crystal & space group & functional & remark & result \\
\hline
Sc$_4$Si & Pbcm & DFT (r2SCAN) & - & highest magnetic moment on any atom 0.52 Bohr magnetons; magnetic polarization J 0.21 T; Fermi-level spin polarization magnitude 66 % \\
Fe$_4$Ni$_4$N & I4/mmm & DFT (r2SCAN) & - & highest magnetic moment on any atom 2.62 Bohr magnetons; magnetic polarization J 1.63 T; Fermi-level spin polarization magnitude 54 %; energetic preference for ferromagnetism over the lowest-lying alternative ordering 85 meV per magnetic atom \\
CoSnO$_4$ & Pbcn & r²SCAN+U+rVV10 & - & highest magnetic moment on any atom 0.91 Bohr magnetons; magnetic polarization J 0.00 T; energetic preference for ferromagnetism over the lowest-lying alternative ordering -5 meV per magnetic atom \\
CaIrO$_3$F & Pc & DFT (r2SCAN) & - & highest magnetic moment on any atom 0.61 Bohr magnetons; magnetic polarization J 0.00 T; energetic preference for ferromagnetism over the lowest-lying alternative ordering -51 meV per magnetic atom \\
MnSc$_2$HfSe$_6$ & P31c & r²SCAN+rVV10 & - & highest magnetic moment on any atom 4.33 Bohr magnetons; magnetic polarization J 0.00 T; energetic preference for ferromagnetism over the lowest-lying alternative ordering -17 meV per magnetic atom \\
ZrCoNi2P & Pmmn & r²SCAN+rVV10 & the magnetic order is undecided & highest magnetic moment on any atom 2.02 Bohr magnetons; magnetic polarization J 0.43 T; Fermi-level spin polarization magnitude 32 % \\
Y$_2$Cr$_2$S$_5$ & P2$_1$/c & r²SCAN+rVV10 & - & highest magnetic moment on any atom 3.42 Bohr magnetons; magnetic polarization J 0.00 T; energetic preference for ferromagnetism over the lowest-lying alternative ordering -25 meV per magnetic atom \\
La$_4$NiMn$_3$O$_{12}$ & R$\bar{3}$ & r²SCAN+U & - & highest magnetic moment on any atom 3.81 Bohr magnetons; magnetic polarization J 0.64 T; energetic preference for ferromagnetism over the lowest-lying alternative ordering 20 meV per magnetic atom \\